DFT-PBE predicts that RuAu4 [R-3m] (+1.5% biaxial strain in the (0001) plane, other dimensions held) has a N(E) within ~0.2 eV of E_F of 0.643 states/eV per atom, a degree of spin polarisation around E_F of -6.96 %, a largest atomic spin magnetic moment of 1.082 μ_B and an average of the two in-plane principal stresses (tension taken as positive) of 4.837 GPa.

DFT-PBEsol predicts that IrPd₂Au₃ [C2/m, monoclinic] (-2.4% biaxial strain parallel to (100)) has a N(E) within ~0.2 eV of E_F of 0.854 states/eV per atom, an energy relative to the unstrained structure of 15.16 meV per atom and an average of the two in-plane principal stresses (tension taken as positive) of -6.125 GPa.